DFT results

optB88-vdW run on Si2CGe (space group P3m1), (11-20) surface, 3.5 Å film finished: ionization potential (IP) = 4.70 eV
PBEsol run on Pt2BiP3 (space group P21) finished: calculated band-gap energy = 0.00 eV
PET-MAD-S 1.6 (machine-learned potential) run on Ti2HfCN2 (space group Imm2, orthorhombic) finished: average volume per atom = 10.6 Å³ per atom
PBEsol run on (001)-oriented Na2Be2O3 surface (space group P21/c, monoclinic), 9.8 Å film finished: surface energy per unit area = 0.85 J m⁻²
PBEsol run on (11-20)-oriented WC-type niobium nitride surface, 8.8 Å film finished: E_vac − EF = 4.14 eV [lab value: NbN (phase not stated): work function = 3.92 eV]
PBE run on (001)-oriented copper diphosphide surface (space group P21/c, monoclinic), 3.4 Å film (remark: doubtful: it includes the strain energy of another functional's geometry) finished: surface energy per unit area = 0.81 J m⁻²
r²SCAN+D3(BJ) run on WMoTe4 (space group P21/m), neutral H interstitial, 24-atom cell finished: density of states N(E) averaged over approximately EF ± 0.4 eV = 0.298 states/eV per atom
PBE run on (0001)-oriented BaPb3 surface (space group R-3m, rhombohedral), 5.7 Å film finished: E_vac − EF = 2.63 eV
PET-MAD-S 1.6+D3(BJ) (machine-learned potential) run on TaVNb2O10 (space group P1, triclinic) finished: isotropic shear modulus μ (Hill approximation) = 48.90 GPa, isotropic Young's modulus in the Voigt–Reuss–Hill (VRH) scheme = 130.5 GPa, maximum zone-centre vibrational frequency of the computational cell = 976.3 cm-1, energy relative to the composition-weighted average of TaNbO5 and VNbO5 in their Cm forms = 19.06 meV/atom, νH = 0.334, aggregate compressional wave velocity VP = 6.183 km s⁻¹
HSE06@PBE run on (0001)-oriented CaMg2Bi2 surface (space group P-3m1, trigonal), 7.6 Å film finished: electron affinity (EA) = 2.86 eV
PET-MAD-S 1.6 (machine-learned potential) run on AlIn4GaN6 (space group Cm, monoclinic) finished: E_f = -0.46 eV atom⁻¹
vdW-DF-C09 run on (10-10)-oriented hexagonal close-packed iridium surface, 7.1 Å film finished: surface energy per unit area = 3.37 J m⁻²
PBEsol run on ZnIn2S4 (space group I41/amd), Al substituting for Zn, 1 in 4 finished: cell length a = 7.542 Å, lattice parameter c = 10.46 Å, average bond length at the dopant site (4 nearest neighbors) = 2.302 Å, volumetric strain based on volume per atom = 0.348 %
PBE run on (100)-oriented In4AlP5 surface (space group I-4, tetragonal), 13.9 Å film finished: average nearest-neighbor distance = 2.495 Å, z_max − z_min of the slab's atomic positions = 14.06 Å, min. internuclear distance = 2.301 Å
PBE run on tantalum disulfide, Se_S in a sheet, 1 in 24 finished: E_vac − EF = 5.09 eV
PET-OMat-S (machine-learned potential) run on HfSTe (space group P3m1, trigonal), I_S, 1 in 9 (remark: doubtful: it includes the strain energy of another functional's geometry) finished: substitution energy = 1.01 eV
SevenNet-l3i5 (machine-learned potential) run on LiBiHfTiO6 (space group R3, rhombohedral) finished: elastic stiffness coefficient c44 = 35.53 GPa, maximum zone-centre vibrational frequency of the computational cell = 748.8 cm-1, νH = 0.309, aggregate compressional wave velocity VP = 4.784 km s⁻¹, isotropic aggregate VS = 2.514 km s⁻¹, Debye temperature from elastic constants = 360.4 K
PBE run on (001)-oriented MgPb surface (space group Pmma, orthorhombic), 16.0 Å film finished: density of states N(E) averaged over approximately EF ± 0.2 eV = 0.460 states/eV per atom
PBEsol run on (110)-oriented B1 lead selenide surface, 8.6 Å film finished: surface energy per unit area = 0.36 J m⁻²
vdW-DF-cx run on BiSbSe2Te (space group C2/m, monoclinic) (remark: doubtful: the gap is so narrow that the bands may be inverted) finished: reciprocal of the direction-averaged inverse hole effective mass = 0.105 m_e
MS2 run on InGa5N6 (space group R3, rhombohedral), Ni_Ga (site 3 of 3), 1 in 10 (remark: doubtful: it includes the strain energy of another functional's geometry) finished: substitution energy = 2.65 eV
PBE run on BiSb3Te6, Cl_Te (site 2 of 6) in a sheet, 1 in 12 finished: substitution energy = -0.24 eV
LDA run on Ta3NbV2N6 (space group P3, trigonal) finished: E_f = -1.76 eV atom⁻¹
r2SCAN run on Au4In4SnSb3 (space group Amm2, orthorhombic) finished: calculated band-gap energy = 0.00 eV
PET-MAD-S 1.6 (machine-learned potential) run on La4N3H2F (space group P2/m, monoclinic) finished: E_f = -1.73 eV atom⁻¹
LDA run on WMoN2 (space group P3m1, trigonal), Sn_W (site 2 of 2), 12.5% Sn finished: density of states N(E) averaged over approximately EF ± 0.4 eV = 0.358 states/eV per atom
LDA run on (11-20)-oriented GaAlN2 surface (space group R-3m, rhombohedral), 7.3 Å film (remark: doubtful: the gap is so narrow that the bands may be crossed or inverted) finished: calculated band-gap energy = 0.05 eV
SevenNet-0 (machine-learned potential) run on Ga8Se5S3, v_S× (site 1 of 3) in a sheet, 32-atom cell, from the pure elements finished: E_f = 2.05 eV
r2SCAN run on nickel, (0001)-oriented slab, about 10 Å thick finished: net magnetic moment μ = 0.74 μ_B/atom
PBE run on (001)-oriented Ba2HfO4 surface (space group I4/mmm, tetragonal), 6.8 Å film finished: ionization potential (IP) = 3.56 eV
LDA run on Ti2Ag (space group I4/mmm, tetragonal), Ti_Ag×, under +2% of biaxial strain in the (001) plane, 27-atom cell finished: density of states N(E) averaged over approximately EF ± 0.4 eV = 0.901 states/eV per atom
PBE run on (11-20)-oriented NiHI surface (space group P63/mmc, hexagonal), 11.1 Å film finished: z_max − z_min of the slab's atomic positions = 9.352 Å, min. internuclear distance = 1.614 Å